Simulation summary

hybrid DFT (HSE06) run on 4H-CSi (P6_3mc), Be-for-Si substitution neighboring a F interstitial defect (Be_Si–F_i), 4H polytype, charge 0, spin 1/2, on the hexagonal site of Si, about Cs symmetry, nucleus: Be with 1 F at 1.52 Å and 2 C at 1.71 Å, part of the defect, 2.46 Å from the atom with the most spin finished: A_iso(⁹Be) = 1.72 MHz, dipolar hyperfine coupling constant T of ⁹Be (A∥ = a_iso + 2T) = -1.13 MHz, ⁹Be nuclear quadrupolar coupling constant C_Q = -2.37 MHz, asymmetry parameter of the electric-field-gradient (EFG) tensor = 0.60, N↑ − N↓ in the atom's Voronoi cell = 0.036 electrons, s-orbital spin population in the atom's PAW sphere = -0.001 electrons